In4P3As (#160), (11-20) surface plane, 10.5 Å slab by BEEF-vdW (remark: doubtful: it includes the strain energy of another functional's geometry) -> specific surface energy 0.60 J/m²
Au2NpSi2 (#139), (100) surface plane, 8.3 Å slab by DFT (r2SCAN) (remark: doubtful: it includes the strain energy of another functional's geometry) -> specific surface energy 1.14 J/m²
Sn2Al3RhSc3 (#189), (10-10) surface plane, 6.0 Å slab by DFT (r2SCAN) -> specific surface energy 1.16 J/m²
CoAs2O6 (#162), (11-20) surface plane, 4.8 Å slab by PET-OMat-S (machine-learned potential) (remark: not the ground state) -> specific surface energy 0.97 J/m²
Mg2Cd3Te5 (C2), (100) surface, 20.4 Å film by TM (remark: doubtful: it includes the strain energy of another functional's geometry) -> specific surface energy 0.57 J/m²
SnHgAg2S3Te (#8), (010) surface plane, 8.2 Å slab by BEEF-vdW (remark: doubtful: it includes the strain energy of another functional's geometry) -> specific surface energy 0.21 J/m²
GaPd2Sc (#194), (10-10) surface plane, 3.7 Å slab by optB88-vdW (remark: doubtful: it includes the strain energy of another functional's geometry) -> specific surface energy 1.77 J/m²
AlZnCuPd (#99), (110) surface plane, 12.9 Å slab by HISS (remark: doubtful: it includes the strain energy of another functional's geometry) -> specific surface energy 1.29 J/m²
GaRuMg2 (#194), (10-10) surface plane, 11.2 Å slab by DFT (r2SCAN) -> specific surface energy 1.60 J/m²
Mg3Ba4 (#139), (101) surface plane, 4.2 Å slab by DFT (PBEsol) -> specific surface energy 0.52 J/m²
Ni2ScSb (#194), (11-20) surface plane, 10.5 Å slab by DFT (PBEsol) -> specific surface energy 1.58 J/m²
GaZn5Ca6 (#65), (010) surface plane, 7.6 Å slab by PET-OMat-S (machine-learned potential) -> specific surface energy 0.56 J/m²
imiterite (Ag2HgS2) (P21/c), (010) surface, 15.7 Å film by PET-MAD-S 1.6+D3(BJ) (machine-learned potential) -> specific surface energy 0.65 J/m²
K2SCl6 (#12), (110) surface plane, 11.1 Å slab by r2SCAN+D3(BJ) (remark: doubtful: it includes the strain energy of another functional's geometry) -> specific surface energy 0.17 J/m²
V4N2PAs (#187), (11-20) surface plane, 6.0 Å slab by PET-OMat-S (machine-learned potential) -> specific surface energy 1.56 J/m²
BiSr4Br5 (#12), (010) surface plane, 9.2 Å slab by HISS+SOC (remark: doubtful: it includes the strain energy of another functional's geometry) -> specific surface energy 0.37 J/m²
Al4Cu2Co (#166), (11-20) surface plane, 4.1 Å slab by DFT (PBEsol) -> specific surface energy 1.58 J/m²
Zn2Ni3Mn (#164), (10-10) surface plane, 7.0 Å slab by hybrid DFT (HSE06) (remark: doubtful: it includes the strain energy of another functional's geometry) -> specific surface energy 1.94 J/m²
CoRu5Sc6 (#71), (001) surface plane, 20.0 Å slab by DFT (PBEsol) -> specific surface energy 2.09 J/m²
In2CdCu2Se5 (#8), (010) surface plane, 8.3 Å slab by hybrid DFT (HSE06) (remark: doubtful: it includes the strain energy of another functional's geometry) -> specific surface energy 0.35 J/m²
Rh2ZrHf3 (#123), (110) surface plane, 6.9 Å slab by hybrid DFT (HSE06) (remark: doubtful: it includes the strain energy of another functional's geometry) -> specific surface energy 1.67 J/m²
RhIr2 (#139), (101) surface plane, 10.5 Å slab by SevenNet-0 (machine-learned potential) -> specific surface energy 2.33 J/m²
CuNiHfMg (#216), (110) surface plane, 6.6 Å slab by DFT (r2SCAN) -> specific surface energy 1.65 J/m²
SrCO3 (#11), (010) surface plane, 5.1 Å slab by DFT (PBEsol) -> specific surface energy 0.67 J/m²
VCu2 (P6/mmm), (10-10) surface, 10.7 Å film by rev-vdW-DF2 (remark: doubtful: it includes the strain energy of another functional's geometry) -> specific surface energy 2.54 J/m²
CaYPt4Sn2 (P-6m2), (11-20) surface, 11.3 Å film by DFT (r2SCAN) -> specific surface energy 1.17 J/m²
La2BaSe3 (#164), (10-10) surface plane, 3.8 Å slab by r2SCAN+rVV10 -> specific surface energy 1.15 J/m²
Zn2Cd2Se3Te (#160), (11-20) surface plane, 10.5 Å slab by SevenNet-0 (machine-learned potential) -> specific surface energy 0.24 J/m²
RuSb (#62), (010) surface plane, 3.8 Å slab by hybrid DFT (HSE06) (remark: doubtful: it includes the strain energy of another functional's geometry) -> specific surface energy 1.13 J/m²
Y2Ge5 (#59), (100) surface plane, 3.9 Å slab by PET-OMat-S (machine-learned potential) -> specific surface energy 0.79 J/m²
Fe2La3B2N3 (#139), (100) surface plane, 3.6 Å slab by DFT (PBEsol) -> specific surface energy 1.53 J/m²
Cu3AuPd (#15), (001) surface plane, 6.5 Å slab by WC (remark: doubtful: it includes the strain energy of another functional's geometry) -> specific surface energy 1.72 J/m²